{"compound": "Si(001) 2×1 surface with the first layer replaced by Ge, without co-adsorbates", "system": "reaction SiHCl* → SiCl* + H* (decomposition of an adsorbed fragment; the group's H moves to a surface Ge atom that is bonded to its site) bridging neighbouring atoms of two dimers in one row (Ge and Ge), 2.36 nm² cell", "method": "RPBE//r2SCAN+rVV10", "remark": "not checked against measurements; the reference surface relaxed to a lower form", "ΔE_rxn [eV]": 0.11, "ΔEr (product at best site found) [eV]": -0.09}
{"compound": "decomposition of surface-bound H2O to surface-bound OH and H on Si-terminated PtSi(011) (b < a < c) bearing an Si precoverage of 15.8 per nm²", "system": "1.58 nm² cell", "method": "rev-vdW-DF2", "remark": "this method missed its lab check on clean surfaces' barriers; the surface itself rearranges; the search may have missed a lower arrangement of the layer", "barrier height from the adsorbed reactant to the transition state [eV]": 0.12, "energy of the activated complex relative to the reactant in the gas phase [eV]": -0.17, "change in apparent activation energy relative to the clean surface, both measured from the gas phase [eV]": 0.06}
{"compound": "Sc substituting for one Al atom in the outermost atomic layer of Al-terminated NiAl(100)", "method": "rev-vdW-DF2", "remark": "this method missed its lab check on pure metals", "impurity segregation energy, E(this site) − E(same site type 5.7 Å deep) [eV]": -1.25}
{"compound": "OH-terminated amorphous InGaZnO4 (6.9 OH nm⁻²)", "system": "band of the bend of OH bonded to Ga and In (the higher in wavenumber of 2 such; one mode per cell) at the reacting site before the step O-SiH3* + H2O → O-SiH2(OH)* + H2 (earlier: SiH3(NiPr2) binds at O-H and loses NiPr2 as HNiPr2), 1.2 nm² cell", "method": "rev-vdW-DF2", "remark": "not checked against measurements; one small patch, and a learned potential made the glass", "IR intensity per cell with the field normal to the surface [km/mol]": 4.0}
{"compound": "orthorhombic Hf0.5Zr0.5O2 between W(001) electrodes with 6.0 more O per nm²", "system": "O atom (bonded to 2 W at 2.03 to 2.45 Å and 2 Hf at 2.12 to 2.35 Å; 2.4 Å from the defect's centre; 1.7 Å into the orthorhombic Hf0.5Zr0.5O2 from the electrode's outer plane that the polarization points away from) at interstitial H (0.9 Å outside the electrode's outer plane that the polarization points away from) in a stack", "method": "r2SCAN ΔSCF", "remark": "atoms' shifts narrowly missed their lab check; one small model of the interface; the stack has a lower, rebuilt form; the oxide's binding energies are probably too high", "O 1s CEBE (zero at EF, scale calibrated to one measured line) [eV]": 530.02}
{"compound": "N2O adsorbed on Ru(0001) precovered with p-cymene at 0.6 molecules per nm²", "system": "1.59 nm² cell, cymene: p-cymene", "method": "rev-vdW-DF2", "net atoms-in-molecules (AIM) charge of the adsorbate [e]": -1.24, "work function change upon adsorption, ΔΦ [eV]": 0.15, "highest harmonic wavenumber of the adsorbate [cm^-1]": 845}
{"compound": "WC", "space_group": "P-6m2", "system": "S migration by the interstitial mechanism, at rest S takes a site of C and pushes that atom out, at the highest saddle for diffusion within the (001) plane, S next to 3 C and 2 W", "method": "r2SCAN meta-GGA", "lower vibrational energy ħω of S perpendicular to the migration path (host atoms fixed) [meV]": 55, "higher vibrational energy ħω of S perpendicular to the migration path (host atoms fixed) [meV]": 65}
{"compound": "a free-standing (101) film of 6 cation layers cut from tetragonal (P42/nmc) ZrO2", "system": "indexed on a 3.6 × 3.6 × 5.2 Å cell, with 2 H2O taken up on each face, doped with 1 Sr for Zr and 1 O vacancy per 45 Å² cell, dopants in the outermost cation layer", "method": "r2SCAN on r2SCAN+rVV10 geometries", "remark": "not checked against measurements", "dopant solution energy (rocksalt SrO consumed, monoclinic ZrO2 formed) [eV per Sr]": -1.372}
{"compound": "β-gallium oxide", "space_group": "C2/m, no. 12", "system": "Sn-Fe pair (Sn_{Ga}–Fe_{Ga}), in its lowest form at each charge", "method": "HSE06 hybrid DFT", "remark": "the supercell may bias an open shell's anisotropy; not checked against measurements", "lowest principal value of the force dipole tensor at defect charge q = 0 (positive when it dilates the crystal) [eV]": 10.6, "intermediate eigenvalue of the elastic dipole tensor in charge state 0 (positive for lattice expansion) [eV]": 11.6, "highest principal component of the elastic dipole tensor, P_max (charge state 0, positive for expansion of the host) [eV]": 14.7}
{"compound": "CH4(ads) → CH3(ads) + H(ads) on Si-terminated NbSi2(10-12) at a CH3 precoverage of 7.8 nm⁻²", "system": "1.53 nm² cell", "method": "rev-vdW-DF2", "remark": "this method missed its lab check on clean surfaces' barriers; the surface itself rearranges; may include a further rebuilding of the surface", "barrier height from the adsorbed reactant to the transition state [eV]": 1.22, "energy of the activated complex relative to the reactant in the gas phase [eV]": 1.07, "change in apparent activation energy relative to the clean surface, both measured from the gas phase [eV]": 0.10}
{"compound": "V_Si near the interface of SiO2 on the 4H polytype of SiC, (11-20) face", "system": "0.7 Å into the 4H-SiC from interface 1, at a site bonded to 3 C + 1 O", "method": "HSE06 hybrid DFT", "remark": "one site in one model", "M_tot (spin) for charge state -2 [Bohr magnetons]": 2, "minimum cross-vacancy O-C distance, q = -2 [Å]": 2.57, "largest Hirshfeld-projected spin on any one atom, an C atom, charge state -2 [Bohr magnetons]": 0.58}
{"compound": "indium arsenide", "space_group": "F-43m, no. 216", "system": "in biaxial tension in (111), equal strains in the plane, free along its normal", "method": "RPBE", "average in-plane true stress at 24% biaxial strain [GPa]": 7.26}
{"compound": "Al1 Os1", "space_group": "Pm-3m, no. 221", "method": "PBEsol + non-self-consistent spin-orbit coupling on rescaled r2SCAN geometries", "Fermi-level density of states D(EF) of the bulk crystal [states/(eV atom)]": 0.630}
{"compound": "non-crystalline In–Ga–Zn oxide with [In]:[Ga]:[Zn] = 2:1:3", "system": "O atom (bonded to 1 In, 1 Ga and 2 Zn; 2.98 Å from the defect) at an O vacancy holding two H (charge 0; as two H on metals; the missing O was bonded to 3 In and 1 Zn; nearest metals In at 2.0 Å, In at 2.1 Å, Zn at 2.5 Å, In at 2.6 Å and Zn at 3.2 Å)", "method": "LAK on r2SCAN geometries", "remark": "such values missed their lab check; a learned potential made the glass", "¹⁷O quadrupolar coupling constant C_Q [MHz]": 3.39}
{"compound": "aqueous-phase hydrolysis of the B–N linkage in the cluster B(NH2)(OH)-NHB(NH2)2 modelling boron nitride", "system": "3 further explicit waters, in pure water, associative path", "method": "PBE0-D3(BJ)/SMD//B3LYP-D4", "remark": "this method missed its lab check; in ωB97M-V/SMD it lies below a neighboring minimum, so is no barrier from that side", "Gibbs free energy of the first transition state (B-O bond formation) relative to the separated reactants at 25 °C [kJ mol⁻¹]": 73.4, "G(TS3, H transfer) − G(isolated reactants) at 25 °C [kJ mol⁻¹]": 22.3}
{"compound": "osmium", "space_group": "P6_3/mmc, no. 194", "system": "in tension along [2-1-10], other stresses relaxed", "method": "r2SCAN meta-GGA", "stiffness of the softest long-wavelength acoustic mode at a tensile strain of 10% [GPa]": 86.3}
{"compound": "cleavage of hydrogen from surface-bound CH3CH(CH3)CH3, with CH3CH(CH2)CH3 and H both staying adsorbed, on Ni2Al3(10-11) terminated by aluminum", "method": "harmonic transition-state theory on optB88-vdW//rev-vdW-DF2", "remark": "the same calculation in rev-vdW-DF2 missed its lab check on barriers", "log10 k_fwd (s⁻¹) at 200 °C": 0.5, "log10 k_fwd (s⁻¹) at 300 °C": 2.5, "log10 k_fwd (s⁻¹) at 400 °C": 3.9, "log10 of the backward rate constant in site⁻¹ s⁻¹ at 300 °C and unit coverages": -1.5, "log₁₀ of the surface reaction probability per collision from the gas phase at 300 °C": -8.7}
{"compound": "monoclinic zirconia", "space_group": "P2_1/c, no. 14", "system": "vacancy-Mg pair (V_{O}–Mg_{Zr}), charge +1, spin 1/2, on the O site with 3 Zr at a mean 2.09 Å, about C1 symmetry, nucleus: Zr with 7 O at 2.09 to 2.34 Å, 3.9 Å from the atom with the most spin", "method": "r2SCAN on HSE06 geometries", "remark": "this charge is never the stable one; the isotropic part is numerically unsure by about 3 MHz; the isotropic part lacks core polarization; in a test radical the isotropic part was over 25% off the all-electron value", "isotropic hyperfine parameter a for zirconium-91 [MHz]": 1.53}
{"compound": "iridium monosilicide", "space_group": "Pnma, no. 62", "system": "He at a vacancy trap on the Si sublattice, He next to 6 Ir and 2 Si", "method": "r2SCAN+rVV10 on rescaled r2SCAN geometries", "remark": "not checked against measurements", "Eb of interstitial He to the vacancy (no ZPE, Eb > 0 for attraction) [eV]": 1.94, "Eb(He–vacancy) for interstitial He (positive = bound, incl. r²SCAN ZPE) [eV]": 2.01}
{"compound": "gaseous IrF4I2", "method": "ωB97M-V//ωB97X-D3(BJ)", "remark": "the doublet is spin-contaminated, so the true gap may be twice this; a species has a lower, rearranged form; strong spin-orbit coupling is left out", "energy of the doublet relative to the quartet [kJ mol⁻¹]": 1.9}
{"compound": "gas-phase reaction [ZnMeI]2 → 2 ZnMeI", "method": "PBE0-D3(BJ)", "remark": "not checked against measurements", "entropy of reaction at 298 K and 1 bar [J/(mol K)]": 128}
{"compound": "HfZrO4", "space_group": "Pc", "system": "Mn on Hf's site, polar orthorhombic phase, Hf and Zr in alternate (001) planes, charge -2, spin 5/2, about C1 symmetry, nucleus: Hf with 7 O at 2.05 to 2.28 Å, 3.69 Å from the atom with the most spin", "method": "HSE06 hybrid DFT", "remark": "hardly checked against measurements for such a metal; the isotropic part lacks core polarization", "isotropic hyperfine coupling constant of ¹⁷⁷Hf [MHz]": 0.71, "dipolar ¹⁷⁷Hf hyperfine coupling constant T (A∥ = a_iso + 2T) [MHz]": 0.09}
{"compound": "Ge(100)-2×1 saturated with one OH and one H per dimer (OH groups aligned on one side of the row)", "system": "band of the symmetric C-H stretch of CH3 bonded to Si (3 modes per cell) at the reacting site after the step O-H* + SiMe3(NMe2) → O-SiMe3* + HNMe2, 1.3 nm² cell", "method": "DFT (PBEsol)", "remark": "not checked against measurements; the product may have lower forms", "IR intensity per cell with the field normal to the surface [km/mol]": 1.5}
{"compound": "GaF3(01-12) with a single extra GaF3 formula unit", "system": "reaction Ga(OCH3)* + F* + Si(CH3)3(OCH3)(g) → Ga(OCH3)2* + SiF(CH3)3(g) at the added Ga atom (originally bonded to 6 F), 2.01 nm² cell", "method": "rev-vdW-DF2//r2SCAN+rVV10", "remark": "not checked against measurements; a state may be metastable", "reaction energy ΔE for taking up the ligand [eV]": -0.73}
{"compound": "Ti-O bond scission of TiF3-OSi(OH)3 by water in aqueous solution, as a cluster model of Ti silicate", "system": "3 further explicit waters, in pure water, hydrolysis", "method": "ωB97M-V/SMD//B3LYP-D4", "remark": "this method missed its lab check; includes the metal's uptake of water; the metal may hold too few waters; forms with a further bridge, which can be much lower, were left out", "reactant complex (RC) electronic energy relative to infinitely separated reactants [kJ mol⁻¹]": -114.1, "ΔE_elec of the product complex vs. separated reactants [kJ mol⁻¹]": -88.5}
{"compound": "platinum dialuminide", "space_group": "Fm-3m, no. 225", "system": "Sn-for-Pt substitution", "method": "RPBE on r2SCAN geometries", "remark": "not checked against measurements", "solution energy of Sn relative to bulk Sn and bulk Pt [eV]": 2.76}
{"compound": "rutile SnO2", "space_group": "P42/mnm", "system": "Mo on Sn's site, in its lowest form at each charge", "method": "DD-r2SCAN", "remark": "not checked against measurements", "V_rel (q = 0) [Å^3]": -1.3}
{"compound": "MoI4 adsorbed on the Cl-precovered (8.1 nm⁻²), Si-terminated (112) surface of tetragonal MoSi2", "system": "1.24 nm² cell", "method": "rev-vdW-DF2", "remark": "the surface itself rearranges; it may split as it lands; the layer has a lower arrangement that the search missed; may include a further rebuilding of the surface", "molybdenum–iodine bond length in the adsorbate [Å]": 2.57}
{"compound": "Ru1 Ti1", "space_group": "Pm-3m, no. 221", "system": "La diffusion by exchange with a vacancy, on Ti's site, paired with a vacancy of Ti", "method": "optB86b-vdW on r2SCAN geometries", "remark": "the same calculation in r2SCAN missed its lab check; an upper bound", "activation energy of diffusion at a fixed vacancy concentration [eV]": 2.13}
{"compound": "adsorbed ZrCl4 on the clean (001) face of tetragonal W2N (isostructural with β-Mo2N)", "system": "coverage 0.68 per nm², intact", "method": "vdW-DF2", "remark": "the surface is metastable, as it has a lower form", "minimum Zr-W distance between adsorbate Zr and surface W [Å]": 3.02}
{"compound": "theta-phase CuAl2, (112)[1-10] symmetric tilt GB, Ge on Al site", "system": "one solute atom per 0.83 nm²", "method": "DFT (PBEsol)", "remark": "not checked against measurements", "impurity segregation energy at the most favourable site with respect to a substitutional lattice site in bulk CuAl2 (negative = exothermic) [eV]": 0.07}
{"compound": "zinc-blende GaP", "space_group": "F-43m", "system": "Cr on Ga's site, charge 0, spin 3/2, about C3v symmetry, nucleus: Cr with 4 P at 2.36 to 2.38 Å, part of the defect and with the most spin", "method": "HSE06 hybrid DFT", "Voronoi spin population of the atom [electrons]": 3.310, "s contribution to the site's PAW-sphere spin magnetisation [electrons]": 0.040, "net p-electron spin within the atom's projector augmented-wave sphere [electrons]": 0.025, "Nd↑ − Nd↓ in the atom's PAW sphere [electrons]": 3.070}